According to r2SCAN+rVV10, the reaction Zr-O-H* + Ti(OMe)4 → Zr-O-Ti(OMe)3* + MeOH (next cycle's ligand exchange; following O-H* + ZrCl4 → O-ZrCl3* + HCl and then O-ZrCl3* + H2O → O-ZrCl2(OH)* + HCl and then O-ZrCl2(OH)* + H2O → O-ZrCl(OH)2* + HCl and then O-ZrCl(OH)2* + H2O → O-Zr(OH)3* + HCl; the grafted Zr is bonded to one O and one OH of the surface) on α-cristobalite SiO2(101) slab with 4.9 single Si–OH groups per square nanometer of surface (1.63 nm² surface cell) has a position of the slab's highest filled level on the vacuum scale following the reaction and release of any volatile product of -6.94 eV, an energy of the slab's lowest unoccupied state relative to the vacuum level after reaction and removal of any gas-phase product of -2.31 eV and a μ_after − μ_before for the surface in this step (per cell, outward component, without any gaseous product) of 0.46 e Å.
According to LDA on r2SCAN+rVV10 geometries, La_Hf at the 180° domain wall on (010) in polar orthorhombic HfO2 (space group Pca2_1) (tetragonal-preserving, in-register wall, -2% biaxial strain normal to the polar direction, q=-1, defect at (0, 0, 0) in non-polar parent coordinates, wall area per defect 52 Å², wall migration with each O confined to its cation tetrahedron) (remark: not checked against measurements; the wall slides freely from some places; uncorrected for its images' field, which can attract the wall; may be far too low, as this method favours a form midway through the step) has a barrier to the wall stepping through the defect in the more favourable direction of 0.001 eV and a barrier to the wall stepping through the defect in the less favorable direction of 0.790 eV.
According to RPBE//r2SCAN+rVV10, the reaction Y(HCOO)2* + F* → Y vacancy + YF(HCOO)2(g) at a top Y atom (originally bonded to 8 F) on YF3(010) surface (surface unit cell of 1.66 nm²) (remark: not checked against measurements) has an energy cost of releasing the etch product from the surface into the gas phase of 2.49 eV.
According to optB88-vdW//rev-vdW-DF2, RhF3 adsorbed on the Cl-precovered (3.0 nm⁻²), Al/Rh-terminated RhAl(110) surface (1.01 nm² surface supercell) (remark: the same calculation in rev-vdW-DF2 missed its lab check on clean surfaces) has a surface binding energy of the adsorbate, Eb (negative if bound) of -5.99 eV.
According to r²SCAN, a Ga atom (neighbours O at 1.79, 1.83 and 1.90 Å; H at 1.68 Å; nearest metal Ga at 2.89 Å; 1.68 Å from the defect) at an O vacancy holding one H (charge +1; as H on metal; the missing O was bonded to 2 In and 2 Ga; nearest metals Ga at 1.8 Å, Ga at 2.1 Å, In at 2.5 Å, In at 2.6 Å and In at 3.6 Å) in amorphous In-Ga-Zn oxide (In:Ga:Zn = 3:2:1) (remark: not checked against measurements; a learned potential made the glass; without the cell's charged background, about 0.2 eV higher per unit of positive charge; with the core hole its sign may differ) has an initial-state Ga 1s binding energy relative to the average for gallium in the defect-free film of 0.63 eV and a change in the atom's initial-state Ga 1s binding energy on introducing the defect of 0.51 eV.
At the PBEsol (partly with r2SCAN force constants) + T-matrix level, Gd substituting for Mg in MgO (in the q = +1 charge state) (remark: not checked against measurements; the defect's scattering is probably a little low; a charged defect's resonance can depend on the cell's size) shows a frequency of the lowest phonon-scattering resonance, sharp or broad, determined from scattering phase shifts of 3.9 THz.
According to r²SCAN, an In atom (bonded to 5 O at 2.09 to 2.31 Å) in amorphous indium gallium zinc oxide with an atomic ratio of In:Ga:Zn = 10:1:1 (defect-free, melt-quenched sample 5) (remark: such values missed their lab check, which had only other elements; a learned potential made the glass) has a C_Q (e²qQ/h) of ¹¹⁵In of 234 MHz and an asymmetry parameter of the nuclear quadrupole interaction of 0.46.
According to rev-vdW-DF2, the reaction MoCp(CO)2(NO)* → Mo(CO)2(NO)* + (Cp)* on Mo(110) precovered with 11.4 O per nm² (1.75 nm² surface supercell) (remark: this method missed its lab check on clean surfaces' barriers; the layer has a lower arrangement that the search missed; the layer rearranges into a higher form than its reference, and a lower one may exist) has a transition-state energy referenced to the vapour-phase reactant of 0.36 eV.
At the rev-vdW-DF2 level, NH2 adsorbed on Cl-precovered Ru(0001) with 5.9 Cl atoms per nm² (1.02 nm² surface supercell) shows a Bader net charge Q_ads of -0.28 e, a change in work function due to adsorption of -0.21 eV and a harmonic ν_max of the adsorbate of 3413 cm^-1.
According to ωB97M-V//ωB97X-D3(BJ), the gas-phase dissociation MnCp(CO)(NH3) → Mn(CO)(NH3) + Cp (remark: not checked against measurements; a ground state's spin is unsure; spin-contaminated) has a BDE at 0 K of 3.23 eV.
At the r²SCAN level, a Zn atom (bonded to 4 O; 2.58 Å from the defect) at interstitial H (charge -1; as a hydroxyl; nearest metals Zn at 2.5 Å, Zn at 2.6 Å, Zn at 2.6 Å, Ga at 2.7 Å and In at 2.7 Å) in amorphous In-Ga-Zn oxide (In:Ga:Zn = 2:1:3) (remark: not checked against measurements; a learned potential made the glass; it may ionize in a larger cell; metals trap two of the electrons, and in HSE06 such forms are almost never as stable as charge +1; without the cell's charged background, about 0.2 eV higher per unit of positive charge; with the core hole its sign may differ) shows an initial-state Zn 1s binding energy relative to the average for zinc in the defect-free film of 0.16 eV and a change in the atom's initial-state Zn 1s binding energy on introducing the defect of 0.07 eV.
According to r2SCAN on HSE06 geometries, a pair made of a substitutional N atom and a substitutional B atom in diamond (C) (charge -1, spin 1/2, about Cs symmetry, nucleus: C with 4 C at 1.53 to 1.55 Å, 2.36 Å from the atom with the most spin) (remark: in a test radical the isotropic part was over 25% off the all-electron value) has a ¹³C isotropic hyperfine parameter a_iso of 34.5 MHz and an anisotropic ¹³C HFC A_aniso (A∥ = A_iso + 2A_aniso) of 2.33 MHz.